hybrid DFT (HSE06) gives orthorhombic gadolinium pyrosilicate (space group Pnma) a calculated minimum direct band gap of 6.87 eV and a calculated Eg (with SOC) of 6.74 eV. HSE06+D3 predicts that zinc-blende aluminum antimonide has a calculated minimum direct band gap of 2.63 eV, a calculated Eg (with SOC) of 1.48 eV, a density of 4.38 g/cc and an energy relative to the most stable decomposition products of -179 meV per atom. Experiment gives it a smallest direct gap of 2.2 eV, a band gap of 1.6 eV (sphalerite, 298 K) and a density of 4.2176 g/cm³ (289 K, specific gravity 16/4 C). hybrid DFT (HSE06) predicts that olivine LiMgAsO4 has a calculated minimum direct band gap of 5.81 eV. hybrid DFT (HSE06) gives CdZn4O5 (space group I-4m2) a calculated minimum direct band gap of 1.90 eV, a calculated Eg (with SOC) of 1.89 eV, a density of 5.93 g/cc and an energy relative to the most stable decomposition products of 30 meV per atom. hybrid DFT (HSE06) gives SrCaMgP2 (space group Cmc2_1) a calculated minimum direct band gap of 2.04 eV and a calculated Eg (with SOC) of 1.76 eV. hybrid DFT (HSE06) predicts that TlLaTe2 (space group R-3m) has a calculated minimum direct band gap of 2.19 eV and a calculated Eg (with SOC) of 1.24 eV. hybrid DFT (HSE06) predicts that CuZn2GaTe4 (space group I-4) has a calculated minimum direct band gap of 1.48 eV and a calculated Eg (with SOC) of 1.22 eV. hybrid DFT (HSE06) predicts that MgZnSe2 (space group Pmn2_1) has a calculated minimum direct band gap of 2.93 eV. hybrid DFT (HSE06) gives Ba3SrTa2O9 (space group P-3m1) a calculated minimum direct band gap of 5.12 eV, a density of 7.15 g/cc and an energy relative to the most stable decomposition products of 14 meV per atom. hybrid DFT (HSE06) predicts that BaSe2S (space group P-42_1m) has a calculated minimum direct band gap of 2.02 eV and a calculated Eg (with SOC) of 1.86 eV. r2SCANh gives La2ZnO4 (space group Pnma) a calculated minimum direct band gap of 4.13 eV, a density of 5.62 g/cc and an energy relative to the most stable decomposition products of 40 meV per atom. hybrid DFT (HSE06) gives pseudocubic Si3P4 (space group P-43m) a calculated minimum direct band gap of 1.06 eV.